DFT results

1. reactant complex of the gas-phase reaction Hf(MeCp)2(CH3)2 + Si(OH)(CH3)(OSiH3)2 → Hf(OSi(CH3)(OSiH3)2)(MeCp)2(CH3) + CH4, singlet; second reactant: a molecular model of a silanol beside a methyl; surface modeled: a low-k organosilicate: ωB97X-D3(BJ) H–C distance (bond formed in the reaction) 2.12 Å, Mayer bond order (MBO) of the H–C bond created during the reaction 0.12
2. the aqueous cleavage of the Ge-O bond of GeF3-OSi(OH)3 (a cluster model of a silicate of Ge) by HF2⁻, 3 further explicit waters, etchant at 1 mol/L, an alternative to the lowest path found, associative path: r2SCAN-D4/SMD//B3LYP-D4 (remark: this method missed its lab check; rough, as a constrained structure stands in for a saddle) Gibbs free energy of activation ΔG‡ at 25 °C for the greatest climb from the reactants or any previously reached minimum 42.8 kJ mol⁻¹
3. a-InGaZnO (In:Ga:Zn = 1:2:1), O atom (bonded to 1 In and 2 Ga; 3.64 Å from the defect) at interstitial H (charge +1; as a hydroxyl; nearest metals Ga at 2.4 Å, Ga at 2.8 Å, Ga at 2.8 Å, Zn at 2.8 Å and Ga at 2.9 Å): HSE06 on r2SCAN geometries (remark: such values missed their lab check; a learned potential made the glass; includes a lasting rearrangement of the glass) ¹⁷O quadrupole coupling C_Q (eQV_zz/h) 5.24 MHz
4. gas-phase Si2H6 activation by Mo(C6H6)(CO)2 through oxidative addition to yield Mo(C6H6)(SiH3)2(CO)2: PW6B95-D3(BJ)//ωB97X-D3(BJ) (remark: the same calculation in ωB97M-V missed its lab check on transition metals' reaction enthalpies; the path may end in a higher isomer of the product) ΔH of reaction at 298 K -171.5 kJ mol⁻¹
5. adsorbed H2 on Si-terminated NiSi2(111) carrying 13.0 pre-adsorbed Ni per nm², slab area 1.15 × 10⁻¹⁴ cm² per cell: r2SCAN+rVV10//rev-vdW-DF2 (remark: the same calculation in rev-vdW-DF2 missed its lab check on clean surfaces; it binds differently on the clean surface) coverage-induced change in adsorption energy from the clean surface (positive if weaker) -0.66 eV
6. Al7BN8 in Cm, Co on B's site, an ordered alloy: DFT-r2SCAN number of unpaired electrons in the +2 charge state 0.0, number of unpaired electrons in the +1 charge state 5, number of unpaired electrons in the 0 charge state 4, number of unpaired electrons in the -1 charge state 3, number of unpaired electrons in the -2 charge state 2, Co local moment for q = +1 (PAW sphere) 3.01 μB
7. amorphous In-Ga-Zn oxide (In:Ga:Zn = 1:4:1), Ga atom (bonded to 5 O; 3.90 Å from the defect) at an O vacancy (charge 0; the missing O was bonded to 1 In, 2 Ga and 1 Zn; nearest metals Ga at 1.5 Å, Zn at 1.8 Å, In at 2.3 Å, Ga at 2.8 Å and Zn at 3.1 Å): DFT-r2SCAN (remark: such values missed their lab check; a learned potential made the glass) nuclear quadrupole coupling constant C_Q of ⁷¹Ga -21.2 MHz, asymmetry η_Q of the quadrupole coupling tensor 0.69
8. α-quartz O2Si in P3221, defect pair of a potassium interstitial defect and carbon at the oxygen position, charge 0, spin 1/2, about C1 symmetry, nucleus: Si with 3 O at 1.61 to 1.62 Å and 1 C at 1.82 Å, 1.82 Å from the atom with the most spin: DFT-HSE06 site spin magnetisation (Voronoi-cell integration) 0.013 electrons, spin-up minus spin-down s occupation in the atom's PAW sphere -0.005 electrons, p contribution to the site's PAW-sphere spin magnetisation -0.005 electrons, d-orbital spin population in the atom's PAW sphere 0.007 electrons
9. a Ga dangling bond (backed by three N) with added NH2 near the interface of Si3N4 on the polar faces of Al0.25Ga0.75N, 0.6 Å into the Al0.25Ga0.75N from interface 1, the metal face, (0001), of Al0.25Ga0.75N against Si3N4: DFT-r2SCAN (remark: one site in one model; the site was built around H, so may be tight; a lower structure may be missing; the passivant also bonds to other atoms; its depth differs with its charge; not checked against measurements) energy of the passivation reaction with N2 and H2 molecules as atom reservoirs, Fermi level at the mid-gap of Al0.25Ga0.75N, exothermic < 0 -2.40 eV, energy of passivation by NH3 with release of 1/2 H2 (exothermic if negative), Fermi level at mid-gap of Al0.25Ga0.75N -1.41 eV
10. polar-oriented GaN with SiO2 overlayers, O vacancy (charge 0; 1.7 Å into the amorphous SiO2 from the interface at the N face (000-1) of GaN; nearest its centre are Ga at 1.3 Å, Si at 1.4 Å and O at 2.4 Å) in a stack: PBEsol on HSE06 geometries (remark: atoms' shifts narrowly missed their lab check; one small model of the interface) initial-state Ga 2p XPS shift produced by the defect at a single atomic site 1.3 Å from its center 0.41 eV, initial-state Si 2p XPS shift produced by the defect at a single atomic site 1.4 Å from its center 0.38 eV, initial-state O 1s XPS shift produced by the defect at a single atomic site 2.4 Å from its center 0.16 eV, initial-state O 1s binding-energy shift caused by the defect (one atom 2.6 Å from the defect's centre, the 4th highest in value of 4 sorts there) -0.11 eV, defect-induced O 1s core-level binding energy shift (initial-state approximation, single atom at 2.6 Å from the defect centre, 3rd highest in value of 4 groups there) -0.05 eV, defect-induced initial-state O 1s binding-energy shift for one atom 2.6 Å from the defect center (2nd highest value among 4 site types at that distance) 0.13 eV
11. amorphous indium zinc oxide with an atomic In:Zn ratio of 5:1, Zn atom (neighbours O at 1.91, 1.93, 1.93 and 2.04 Å; nearest metal In at 2.76 Å), pristine structure from quench run 4: HSE06 ΔSCF on r2SCAN geometries (remark: not checked against measurements; a learned potential made the glass) Zn 2p chemical shift in binding energy, referenced to the average of all Zn sites in the defect-free film -0.02 eV
12. layered hexagonal (held flat) GaN with Mg on 37.5% of the cation sites and W on 12.5% of the cation sites, stress-free, one quasi-random Ga24Mg18W6N48 cell: r2SCAN+rVV10 (remark: an electronic state is unsure) Ga effective coordination number 3.9, average bond distance of Ga to its bonded neighbors 1.976 Å, Mg effective coordination number 4.3, average bond distance of Mg to its bonded neighbors 2.099 Å, W effective coordination number 4.2, average bond distance of W to its bonded neighbors 1.921 Å
13. reaction Ru(cymene)(chd)* + O* → Ru(cyclo[C(C(CH3)2)CHCHC(CH3)CHCH])(chd)* + OH* on Ru(0001) precovered with 5.0 O per nm², 1.59 nm² cell, chd: 1,3-cyclohexadiene, cymene: p-cymene: rev-vdW-DF2 (remark: this method missed its lab check on clean surfaces' barriers) activation energy relative to the separately adsorbed reactants 1.65 eV
14. amorphous Ga-Zn oxide (Ga:Zn = 2:1), O atom (bonded to 2 Ga and 1 Zn; 2.77 Å from the defect) at an O vacancy (charge 0; the missing O was bonded to 2 Ga and 1 Zn; nearest metals Ga at 1.7 Å, Zn at 1.7 Å, Ga at 2.4 Å, Ga at 3.2 Å and Ga at 3.5 Å): DFT-r2SCAN (remark: not checked against measurements; a learned potential made the glass; with the core hole its sign may differ) initial-state O 1s core-level shift (CLS) from the mean O binding energy in the defect-free film 0.02 eV, initial-state O 1s core-level shift (CLS) from the same atom's binding energy in the pristine structure 0.13 eV
15. diamond cubic Si in Fd-3m, As on Si's site next to Te on Si's site, net spin 1 μB at charge +2 and 0 μB at charge +1: DD-r2SCAN (remark: it has rearranged away from the named sites; the pair isn't bound at some charges; such values missed their lab check) E_em for electron capture at q = +2 (vertical, if radiative) 0.79 eV, vertical photoionisation energy for hole release from charge state +2 0.36 eV
16. cubic BN, defect pair of the nitrogen vacancy and magnesium at the boron position, charge -2, atom: B with 1 N at 1.55 Å, 2 B at 1.86 to 1.87 Å and 1 Mg at 2.03 Å, 1.0 Å from the defect: DFT-r2SCAN (remark: the ground state's spin is unsure) ground-state Bader charge of B 0.68 e, shift in the QTAIM atomic charge of B from its value in the defect-free crystal -1.51 e